Q: What does PW6B95-D3(BJ)//ωB97X-D3(BJ) give for the protonolysis reaction Ta(CH3)(OH)2Cl2(g) + H2O(g) → Ta(OH)3Cl2(g) + CH4(g) (remark: the same calculation in ωB97M-V missed its lab check on activation energies)?
A: The activation enthalpy at 298 K relative to the separated reactants on the singlet surface is 19.0 kJ mol⁻¹.

Q: What does LAK on r²SCAN geometries give for an O atom (bonded to 1 In, 1 Ga and 1 Zn; 3.04 Å from the defect) at an O vacancy with one H 4.2 Å away (charge -1; as H on metal; the missing O was bonded to 2 In, 1 Ga and 1 Zn; the metals nearest to the vacant site are In at 1.6 Å, In at 2.0 Å, Zn at 2.2 Å, Ga at 3.3 Å and Ga at 3.4 Å) in amorphous InGaZnO4 (remark: such values missed their lab check; a learned potential made the glass; metals trap two of the electrons, and in HSE06 such forms are almost never as stable as charge +1)?
A: The C_Q(¹⁷O) is 3.82 MHz.

Q: What does r²SCAN on r²SCAN+rVV10 geometries give for a Hf atom (bonded to 4 Cl, and to 2 N of the surface) of intact adsorbed HfCl4 on amorphous Si2N2O with 1.7 NH2, 3.4 OH and 3.4 NH per nm² (coverage 0.85 per nm²) (remark: one small patch, and a learned potential made the glass; the surface is metastable, as it has a lower form)?
A: The ground-state Bader charge of Hf is 2.43 e, the atoms-in-molecules (AIM) charge on Hf with the core vacancy present and its charge counted is 2.43 e and the ΔN_Bader of the adsorbate (core-hole state minus ground state, overestimates charge transfer) is 0.22.

Q: What does r²SCAN+rVV10 give for a Si atom (bonded to O and 3 C) of intact adsorbed SiMe3(OH) on hydroxylated monoclinic HfO2(-111) surface (2.3 terminal OH/nm², 2.3 bridging OH/nm²) (coverage 0.76 per nm²)?
A: The d_Si-O is 1.68 angstrom, the d_Si-C is 1.86 angstrom and the z coordinate relative to the highest non-hydrogen atom of the slab without adsorbate is 1.9 angstrom.

Q: What does r²SCAN+rVV10 on rescaled r²SCAN geometries give for F at an interstitial site in hexagonal B2Hf (P6/mmm, hexagonal) (under 1 bar each of HF and H2, if no compound forms) (remark: not checked against measurements)?
A: The log₁₀ ceq (dissolved F atoms per host atom, T = 100 °C) is -83.4, the log₁₀ ceq (dissolved F atoms per host atom, T = 400 °C) is -48.6 and the log₁₀ ceq (dissolved F atoms per host atom, T = 800 °C) is -32.4.

Task: estimate the r²SCAN+rVV10 result for Ta at an interstitial site in tetragonal MgSe2Zn (P-4m2, tetragonal) (an ordered alloy).
Answer: Ta–Se nearest-neighbour bond length for charge +4 2.48 angstrom, Ta–Se nearest-neighbour bond length for charge +3 2.65 angstrom, Ta–Zn nearest-neighbour bond length for charge +2 2.74 angstrom, Ta–Zn nearest-neighbour bond length for charge +1 2.52 angstrom and Ta–Se nearest-neighbour bond length for charge 0 2.47 angstrom

Task: estimate the r²SCAN with semicore states result for an O atom (bonded to 4 In at 2.14 to 2.25 Å) in amorphous In-Ga oxide (In:Ga = 2:1) (defect-free, quenched sample 6) (remark: such values missed their lab check; a learned potential made the glass; the sign means little, as η is near 1).
Answer: C_Q(¹⁷O) 1.87 MHz

Task: estimate the HSE06 on r²SCAN+rVV10 geometries result for Be/Ge co-doped rocksalt GaN with 12.5% Be and 12.5% Ge on the cation sites (stress-free, one quasi-random Ga36Be6Ge6N48 cell) (remark: not checked against measurements).
Answer: valence band edge relative to the wurtzite VBM, with levels aligned at the anions -0.26 eV and CBM relative to wurtzite CBM (aligned at the anions) -0.96 eV